Calculated properties

Formula	Symmetry	System	Theory	Remark	Result	experiment
tribarium silicate (Ba3SiO5)	No. 140	Si 2p, reference: silicon, in space group 227	r2SCAN meta-GGA	-	binding energy from the valence band top 99.60 eV; binding energy shift 0.81 eV; initial state part of the shift -1.15 eV; screening part of the shift 1.96 eV	-
Zn2TeSe	No. 160	at 600 K	r2SCAN+rVV10	-	frequency below which heat is carried (50%) 41 cm-1; frequency below which heat is carried (90%) 82 cm-1	-
Sc2AlF9 (scandium aluminum fluoride)	No. 164	-	r2SCAN meta-GGA	has imaginary modes	most imaginary phonon frequency -35 cm-1; highest phonon frequency 729 cm-1; highest longitudinal phonon frequency at gamma 729 cm-1	-
BaMoO3	Cm	-	r2SCAN+U	has imaginary modes	most imaginary phonon frequency -228 cm-1; highest phonon frequency 703 cm-1; highest longitudinal phonon frequency at gamma 697 cm-1	-
SrIn2Se4	Cccm	-	r2SCAN+rVV10	-	rms displacement at 298 K (Se, a) 0.113 Å; rms displacement at 298 K (Se, b) 0.121 Å; rms displacement at 298 K (Se, c) 0.113 Å	-
Cs3AuGe4	Pmmn	at 300 K	r2SCAN meta-GGA	-	median free path (heat carriers) 12 nm; median speed (heat carriers) 1.2 km/s; median lifetime (heat carriers) 8.7 ps	-
NiCu3 intermetallic	No. 139	-	r2SCAN meta-GGA	-	resistivity at 300 K 2.4 μΩ cm	Cu0.75Ni0.25 (alloy, Fm-3m): resistivity = 30.6 μΩ cm (polycrystal, 293 K, annealed, nominal composition)
barium zinc fluoride (BaZnF4)	No. 36	-	r2SCAN meta-GGA	-	refractive indices for light polarised (along a) 1.566; refractive indices for light polarised (along b) 1.534; refractive indices for light polarised (along c) 1.555	refractive index = 1.517 (at 530 nm, along c)
A-site-ordered perovskite CaCu3Mn4O12	-	-	r2SCAN+U	-	mean phonon frequency 384 cm-1; Debye temperature of the mean phonon frequency 737 K; widest phonon gap 10 cm-1; zero point energy 71.4 meV/atom; isochoric specific heat at 298 K 0.577 J/(g K)	-
ZnGaCrO4 (zinc gallium chromium oxide)	No. 74	-	r2SCAN+U	-	mean on site force constant (Zn) 170 N/m; mean on site force constant (Ga) 284 N/m; mean on site force constant (Cr) 392 N/m; mean on site force constant (O) 240 N/m	-
chromium trioxide (CrO3)	No. 14	-	r2SCAN+rVV10	-	vibrational free energy (50 K) 81 meV/atom; vibrational free energy (100 K) 78 meV/atom; vibrational free energy (200 K) 65 meV/atom; vibrational free energy (298 K) 45 meV/atom; vibrational free energy (600 K) -47 meV/atom; vibrational free energy (1000 K) -223 meV/atom	-
Ag2Te2O7	No. 74	holes	r2SCAN + spin-orbit coupling	The undoped crystal's own electrons and holes change the coefficient by 10 μV/K or more up to 10²¹ per cm³ at 300 K, up to 10²¹ at 600 K and up to 10²¹ at 900 K, and the second set's often at heavier doping and lower temperature too. Those values, of which some even have their sign reversed, hang on the overlap, and on giving electrons and holes the same relaxation time. r2SCAN can close a real gap. HSE06 gives these bands a gap of 0.65 eV; The holes are so heavy that they may hop rather than move in bands, which the calculation assumes	Seebeck coefficient at 900 K (doping 1e+18 per cm³) -88 μV/K; Seebeck coefficient at 900 K (doping 1e+19 per cm³) -88 μV/K; Seebeck coefficient at 900 K (doping 1e+20 per cm³) -88 μV/K; Seebeck coefficient at 900 K (doping 1e+21 per cm³) -70 μV/K	-
Sr5Mo2N7	P-1	-	r2SCAN + spin-orbit coupling	The undoped crystal's own electrons and holes change the coefficient by 10 μV/K or more up to 10¹⁸ per cm³ at 900 K, and the second set's often at heavier doping and lower temperature too. Those values hang on the gap, and on giving electrons and holes the same relaxation time. r2SCAN usually makes a gap too narrow. HSE06 gives these bands a gap of 2.09 eV; The holes are so heavy that they may hop rather than move in bands, which the calculation assumes	undoped Seebeck coefficient (900 K) -700 μV/K	-
copper palladium nitride (PdCu3N)	No. 221	electrons in the conduction band	r2SCAN + spin-orbit coupling	The undoped crystal's own electrons and holes change the coefficient by 10 μV/K or more up to 10²⁰ per cm³ at 300 K, up to 10²¹ at 600 K and up to 10²¹ at 900 K, and the second set's often at heavier doping and lower temperature too. Those values, of which some even have their sign reversed, hang on the overlap, and on giving electrons and holes the same relaxation time. r2SCAN can close a real gap. HSE06 gives these bands no gap	Seebeck coefficient at 900 K (doping 1e+18 per cm³) -20 μV/K; Seebeck coefficient at 900 K (doping 1e+19 per cm³) -22 μV/K; Seebeck coefficient at 900 K (doping 1e+20 per cm³) -32 μV/K; Seebeck coefficient at 900 K (doping 1e+21 per cm³) -93 μV/K	-
Sr2Te3O8	No. 15	electrons in the conduction band	HSE06 + spin-orbit coupling	-	Seebeck coefficient at 900 K (doping 1e+18 per cm³) -732 μV/K; Seebeck coefficient at 900 K (doping 1e+19 per cm³) -534 μV/K; Seebeck coefficient at 900 K (doping 1e+20 per cm³) -335 μV/K; Seebeck coefficient at 900 K (doping 1e+21 per cm³) -139 μV/K	-
Mg3[BPO4(OH)3]2·6H2O	No. 2	holes	r2SCAN + spin-orbit coupling	The holes are so heavy that they may hop rather than move in bands, which the calculation assumes	Seebeck coefficient at 900 K (doping 1e+18 per cm³) 839 μV/K; Seebeck coefficient at 900 K (doping 1e+19 per cm³) 641 μV/K; Seebeck coefficient at 900 K (doping 1e+20 per cm³) 442 μV/K; Seebeck coefficient at 900 K (doping 1e+21 per cm³) 244 μV/K	-
Mg3B7O13F	No. 161	-	r2SCAN meta-GGA	signs depend on the cell's orientation	ions' part of the Pockels coefficient (r33) 0.67 pm/V; ions' part of the Pockels coefficient (r51) 0.03 pm/V; ions' part of the Pockels coefficient (r22) -0.09 pm/V; ions' part of the Pockels coefficient (r13) 0.21 pm/V	-
dicesium trisulfide (Cs2S3)	No. 36	-	r2SCAN+rVV10	-	rms displacement along one axis at 298 K (Cs) 0.175 Å; rms displacement along one axis at 298 K (S) 0.173 Å	-
LiBaSb	P63/mmc	at 300 K	r2SCAN+rVV10	-	frequency below which heat is carried (50%) 54 cm-1; frequency below which heat is carried (90%) 86 cm-1	-
Ag2MgSiS4	I-4	electrons	r2SCAN + spin-orbit coupling	-	highest power factor over relaxation time (300 K) 2.0 ×10¹⁰ W/(m K² s); highest power factor over relaxation time (600 K) 5.6 ×10¹⁰ W/(m K² s); highest power factor over relaxation time (900 K) 9.9 ×10¹⁰ W/(m K² s)	-
Ba3Fe2RhO9 (barium iron rhodium oxide)	No. 164	-	r2SCAN+U and HSE06	-	strongest infrared line 525 cm-1; strongest infrared line's intensity 3946 km/mol; total infrared intensity 21336 km/mol; highest polar longitudinal frequency 713 cm-1	-
Ag3TaS4	P-43m	holes	r2SCAN + spin-orbit coupling	-	Seebeck coefficient at 900 K (doping 1e+18 per cm³) 740 μV/K; Seebeck coefficient at 900 K (doping 1e+19 per cm³) 541 μV/K; Seebeck coefficient at 900 K (doping 1e+20 per cm³) 345 μV/K; Seebeck coefficient at 900 K (doping 1e+21 per cm³) 158 μV/K	-
La2TeS2	No. 164	electrons in the conduction band	HSE06 + spin-orbit coupling	-	Seebeck coefficient at 900 K (doping 1e+18 per cm³) -634 μV/K; Seebeck coefficient at 900 K (doping 1e+19 per cm³) -437 μV/K; Seebeck coefficient at 900 K (doping 1e+20 per cm³) -247 μV/K; Seebeck coefficient at 900 K (doping 1e+21 per cm³) -106 μV/K	-
TmAgSe2 (thulium silver selenide)	No. 19	at 300 K	r2SCAN meta-GGA	-	frequency below which heat is carried in 100 nm grains (50%) 28 cm-1; frequency below which heat is carried in 100 nm grains (90%) 92 cm-1	-